We ran r2SCAN-D4/SMD//B3LYP-D4 on the aqueous oxidation of the Si-As bond of SiH2(OH)-AsH2 (a cluster model of arsenic-doped silicon) by ClO⁻ (3 further explicit waters, etchant at 1 mol/L, one-step oxidation) (remark: this method missed its lab check; the change with temperature is unreliable; only the oxidant's O transfer was searched, and its Cl transfer may be much faster) and found that its lg(k/s⁻¹) per bond from Eyring theory at 80 °C and c(etchant) = 1 mol/L is 6.5. We ran r2SCAN+rVV10 on a neutral N atom on Si's site in hydrogen-covered Si(001) (2×1 reconstruction, lateral strain −3.0%) (2.22 nm² cell) and found that its Hirshfeld charge of the N atom (in the ninth atomic layer) is -0.31 e and its Hirshfeld charge of the N atom (in the top atomic layer, without that site's H) is -0.33 e. We ran RPBE at r2SCAN's lattice on La on Hf's site next to P on Si's site in HfSiO4 [I41/amd] (charge -2, C1 symmetry) and found that its mean separation of the defect's phosphorus atom from 3 neighbouring oxygen atoms is 1.579 Å. We ran CCSD(T)//ωB97X-D3(BJ) on the gas-phase ligand exchange HfCl4 + SiF4 → HfCl3F + SiClF3 (remark: not checked against measurements; part of the path wasn't followed, so the barrier may be higher; its basis overbinds saddles with such heavy atoms, so the barrier is probably too low) and found that its enthalpy of activation at 298 K measured from the separated reactants along the singlet path is 74.8 kJ/mol. When interstitial hydrogen in amorphous indium gallium tin oxide (In:Ga:Sn = 4:1:1) (Fermi level at the conduction band minimum, against ½H2) is calculated with HISS (remark: a learned potential made the glass; not checked against measurements), the standard deviation of the defect formation energy across sites (q = +1) is 0.29 eV and the std. dev. of ΔE_f among defect sites (charge state -1, only hydride sites kept at -1) is 0.41 eV. When Ca/Ta co-substituted Pca2₁ ZrO2 (Ca on 6.25% of cation sites, Ta on 12.5% of cation sites) (stress-free, one quasi-random Zr26Ta4Ca2O64 cell) is calculated with HSE06 hybrid DFT, the average low-frequency dielectric constant at constant strain is 27.2, the κ along the long axis a (static, fixed strain) is 21.7, the ε_22^S (static) is 31.1 and the polar-axis (c) static dielectric constant, strain-clamped is 28.6. We ran rev-vdW-DF2 on the GaN(10-10)-supported Ru_5 cluster (bare support) (unreacted with the surface) (remark: the same calculation in r2SCAN+rVV10 missed its lab check; a larger cell may hold a lower, longer shape) and found that its energy of the heaped or upright form relative to the flat-lying form is 0.80 eV. We ran ωB97X-D3(BJ) on the gas-phase formation of SiCl2I2 and HCl from SiCl3I and HI by protonolysis and found that its molar reaction entropy Δ_rS at T = 298 K and p = 1 bar is 1.6 J/(mol K) and its zero-point energy correction to the reaction enthalpy is 1.6 kJ/mol. When a short-circuited TiN(111)/Hf0.5Zr0.5O2(001)/TiN(111) capacitor with a polar Pca2_1 film and Ti-terminated electrodes (8 cation planes thick, ordered alloy, rock-salt TiN strained to fit the film, abrupt single-domain model, polarization counted from cubic fluorite, with 1/2 O removed and 1/2 N added for each outermost cation at its top interface, polarized away from the top interface) is calculated with HSE06 band edges on the r2SCAN+rVV10 line-up (remark: this method missed its lab check; the film became distorted at an interface), the electron barrier Φ_e at the interface with negative bound polarization charge is 1.54 eV, the electron Schottky barrier height with polarization pointing toward the interface is 0.83 eV, the hole Schottky barrier height with polarization pointing away from the interface is 4.19 eV and the p-type SBH (polarization into the interface) is 4.90 eV. When interstitial O near the interface of SiO2 on Si0.75Ge0.25(001) strained to Si (1.7 Å into the Si0.75Ge0.25 from interface 1, bonded to 3 Si at charge +2, bonded to 2 Si at charge 0) is calculated with TASK (remark: one site in one model; one charge is only metastable; its rebonding leaves an atom further out short of a bond; the same calculation in HSE06 missed its lab check), the thermodynamic charge transition level ε(+2/+1) referenced to the Si0.75Ge0.25 valence band maximum is -0.32 eV and the thermodynamic charge transition level ε(+1/0) referenced to the Si0.75Ge0.25 valence band maximum is -1.86 eV. We ran HSE06 ΔSCF on r2SCAN+rVV10 geometries on a Sb atom (in C6H18Cl2GeSbSi2; bonded to Ge and 2 Si) of the adsorbed product of the step O-GeCl3* + Sb(SiMe3)3 → O-GeCl2(Sb(SiMe3)2)* + SiMe3Cl (earlier: GeCl4 binds at O-H and loses Cl as HCl) on α-cristobalite SiO2(101) with 4.9 single silanols per nm² (coverage 0.61 per nm²) (remark: not checked against measurements; the product may have lower forms; less sure, as electrons probably drifted into a level that the hole pulls down) and found that its core-level Sb 3d5/2 binding-energy shift (relative to Sb bonded to 3 Si in gaseous Sb(SiMe3)3) is 0.96 eV. We ran r2SCAN meta-GGA on an O atom (bonded to 3 Ga; 2.68 Å from the defect) at interstitial H (charge -1; as H on metal; nearest metals Zn at 1.7 Å, Ga at 1.7 Å, Zn at 2.8 Å, Ga at 3.1 Å and Ga at 3.1 Å) in amorphous Ga-Zn-O with Ga:Zn = 5:1 (remark: such values missed their lab check; a learned potential made the glass; usually not the lowest form at this charge) and found that its NQCC C_Q for ¹⁷O is 4.83 MHz and its asymmetry η_Q of the quadrupole coupling tensor is 0.52. When substitutional boron on the indium site in bixbyite diindium trioxide [No. 206] (C2-symmetric In site, charge +3, 1 unpaired electron, B relaxed off the site, no free-carrier scattering, 1e20 defects/cm³, 300 K, relaxation-time approximation) is calculated with PBEsol (partly with r2SCAN force constants) + T-matrix and Boltzmann transport (remark: the same calculation in r2SCAN missed its lab check on dopants that give free carriers; the defect's scattering is probably a little low; leaves out scattering by the defect's spin or reorientation; rough, as an atom is too loosely held to be harmonic), the cut-off frequency below which phonon modes account for 50% of the lattice heat conduction is 1.1 THz and the cutoff phonon mean free path for 50% accumulation of κ_lat is 170 nm. When a lone Al adatom at a square-microfaceted A step on Os(0001) is calculated with r2SCAN+rVV10, the energy at the lower step edge relative to the terrace is -1.452 eV. When a nitrogen–vacancy defect pair (N_O–V_Mg) in magnesium monoxide (MgO) [No. 225] (charge -1, spin 1, about C2v symmetry, nucleus: O with 6 Mg at 2.09 to 2.15 Å, 2.97 Å from the atom with the most spin, mean of 4 alike) is calculated with HSE06 hybrid DFT, the principal component of A(¹⁷O) with the smallest absolute value is 0.00 MHz, the ¹⁷O HFC principal value A_ii (second largest in magnitude) is 0.04 MHz, the ¹⁷O principal hyperfine coupling constant (largest in magnitude) is -7.52 MHz and the core contribution to the ¹⁷O Fermi contact term is 1.84 MHz. When Ti diffusion along the coincidence interface of Ru(0001) with Si-terminated 3C-SiC(111) (matched at 4:3 surface cells, rotated by 30°, SiC strained by 1.4% and 1.4%) is calculated with r2SCAN meta-GGA (remark: this method missed its lab check; an idealized interface), the E_seg relative to the most stable bulk Ru site (negative = bound) is -0.95 eV. When an O atom (bonded to 2 Ga and 1 Zn; 3.43 Å from the defect) at an O vacancy holding two H (charge +2; as one H on metal and a hydroxyl; the missing O was bonded to 4 Zn; nearest metals Zn at 1.8 Å, Zn at 1.9 Å, Zn at 2.1 Å, Zn at 2.4 Å and Zn at 3.4 Å) in amorphous Ga-Zn oxide (Ga:Zn = 1:2) is calculated with r2SCAN meta-GGA (remark: such values missed their lab check; a learned potential made the glass), the NQCC C_Q for ¹⁷O is 4.64 MHz and the asymmetry η_Q of the quadrupole coupling tensor is 0.88. We ran detailed balance with unit sticking on optB88-vdW//rev-vdW-DF2 on adsorbed BH2F on Rh(100) (remark: the same calculation in rev-vdW-DF2 missed its lab check on binding energies; some starts fell apart, so it may be short-lived) and found that its log10(k_des/s⁻¹) at 200 °C is 12.4, its log10(k_des/s⁻¹) at 300 °C is 12.5 and its log10(k_des/s⁻¹) at 400 °C is 12.5. We ran ωB97X-D3(BJ) on gaseous Hf(iPr)(NMe2)3 (name: tris(dimethylamido)(isopropyl)hafnium) and found that its center–ligand internuclear distance R(Hf–C) is 2.263 Å, its center–ligand internuclear distance R(Hf–N) is 2.035 Å, its θ_min(C–Hf–N) is 105 degrees, its maximum bond angle θ(C-Hf-N) is 108 degrees, its θ_min(N–Hf–N) is 112 degrees and its largest N–Hf–N bond angle is 113 degrees. We ran r2SCAN with HSE06 band edges on interstitial Pt in Zn4SeS3 [P-43m] (an ordered alloy, in the growth that favours it most, with chemical potentials relative to the elements of -0.2 eV for Pt) (remark: a lower state may be missing; not checked against measurements) and found that its E_f(q = +2, E_F = E_VBM) is 1.26 eV, its E_f(q = +1, E_F = E_VBM) is 1.71 eV, its E_f(q = 0, E_F = E_VBM) is 2.49 eV, its E_f(q = -1, E_F = E_VBM) is 6.01 eV, its E_f(q = -2, E_F = E_VBM) is 9.27 eV and its formation energy for E_F in the middle of the band gap is 2.49 eV. We ran rev-vdW-DF2 on a 5-atom Mo cluster on β-Si3N4(10-10) with 4.5 NH2 and 4.5 NH per nm² (unreacted with the surface) (remark: the same calculation in r2SCAN+rVV10 missed its lab check; the flat form isn't level) and found that its energy of the heaped or upright form relative to the flat-lying form is -1.78 eV. We ran TASK on V_O + N near the interface of a-ZrO2 on a-SiO2 (0.3 Å into the amorphous ZrO2 from interface 1) (remark: one site in one model; a metastable level in HSE06; the passivant doesn't stay bonded at the defect; includes a wider rearrangement of the stack; an unsure charge correction; the same calculation in HSE06 missed its lab check) and found that its (+5/+4) charge transition level above the VBM of amorphous ZrO2 is 1.23 eV. We ran r2SCAN+rVV10 on a neutral Sb atom on N's site in adsorbate-free GaN(10-10) (1.32 nm² cell) (remark: this method missed its lab check; includes a rearrangement of the surface) and found that its E_seg (layer 6 → layer 2), negative if favorable is -3.65 eV and its segregation energy from the 6th to the 3rd atomic layer, negative if favorable is -0.65 eV. We ran ωB97M-V/SMD//B3LYP-D4 on the aqueous cleavage of the Si-H bond of Si-H on the dimer of a nine-atom cage cut from Si(100) and capped with H (a cluster model of silicon) by F⁻ with NH4⁺ (3 further explicit waters, etchant at 1 mol/L, its parts already together, associative path) (remark: this method missed its lab check; the change with temperature is unreliable) and found that its effective activation Gibbs energy at 80 °C (maximum rise above the lowest preceding minimum, reactants included) is 130.7 kJ/mol and its log10(k_Eyring/s⁻¹) per bond at 80 °C with 1 mol/L pre-associated etchant is -6.5. When the gas-phase dissociative ionization e⁻ + W(CO)4(NMe3) → W(CO)3(NMe3)⁺ + CO + 2 e⁻ is calculated with ωB97M-V//ωB97X-D3(BJ) (remark: not checked against measurements; far from the other functionals), the minimum energy thermochemically required for the reaction at 0 K is 8.26 eV. When substitutional germanium on the zinc site in zinc blende ZnSe (charge +2, atom: Ge with 4 Se at 2.41 Å, part of the defect) is calculated with r2SCAN ΔSCF (remark: such values missed their lab check; less sure, as charge may have moved towards the hole), the Ge 2p BE shift referenced to the germanium-on-zinc defect with charge 0 is 2.15 eV and the final-state screening term in ΔE_B(Ge 2p) relative to Ge_Zn(q = 0) is -0.23 eV. We ran DFT (PBEsol) on a cadmium substitutional in face-centered cubic cobalt metal and found that its on-site magnetic moment of the solute is 0.0 μB and its defect-induced change in total magnetic moment is -2.8 μB. We ran r2SCAN meta-GGA on Ge on Al's site next to Hf on Al's site in wurtzite AlN [P63mc] (in its lowest form at each charge) (remark: not checked against measurements) and found that its ΔV_rel (q = -1, E_F = E_V) is 15.6 Å^3, its relaxation volume for q = -1, E_F at the CBM is 8.8 Å^3, its slope of defect formation energy vs. (001) biaxial tensile strain, charge state -1, Fermi level at VBM is -384 meV/%, its strain sensitivity of the defect formation energy under [100] uniaxial tensile stress, signed minimum over orientations (q = -1, Fermi level at VBM) is -138 meV/% and its maximum strain derivative of the defect formation energy over orientations, uniaxial tension along [100], charge state -1, Fermi level at the VBM is -137 meV/%. We ran HSE06 at r2SCAN's lattice on N on O's site next to interstitial H in rhombohedral LaAlO3 [R-3c] (charge 0, C1 symmetry, local vibrational mode: the highest of 2, mainly a stretch of N-H) and found that its harmonic wavenumber is 3599 1/cm. We ran CCSD(T)//ωB97X-D3(BJ) on the gas-phase dissociative ionization e⁻ + TaCl3(OEt) → TaCl2(OEt) + Cl⁺ + 2 e⁻ (remark: not checked against measurements) and found that its minimum energy thermochemically required for the reaction at 0 K is 17.03 eV. We ran RPBE on r2SCAN geometries on Sb on Cu's site in amorphous Cu50Zr50 (mean over sites) (remark: not checked against measurements; a learned potential made the glass) and found that its substitutional formation energy referenced to bulk Sb and bulk Cu is -0.70 eV. We ran rev-vdW-DF2 on interstitial F in the subsurface of Al/Ru-terminated RuAl(110) (the most weakly bound atom of an adsorbed layer of 10.5 F atoms/nm² (8 per cell), with the others left on the surface, most stable site 2.15 to 4.3 Å deep) (remark: metastable, as a structure with a displaced host atom lies over 1 eV lower) and found that its F z-coordinate relative to the top atoms of the clean slab (positive towards vacuum) is -3.33 Å, its nearest-neighbor F–Al distance is 1.93 Å, its nearest-neighbor F–Ru distance is 2.12 Å, its minimum separation between this F and the remaining F adatoms is 5.31 Å and its net charge on fluorine (Bader partitioning) is -0.94 e.